First-principles data

DFT-r2SCAN gives NdPt4In (F-43m, #216) an energy of the lowest-lying plasmon of 12.70 eV.

DFT-r2SCAN gives Ta7Ru6B8 (P6/m, #175) an energy of the lowest-lying plasmon of 22.93 eV and a hyperbolic bandwidth of 0.00 eV.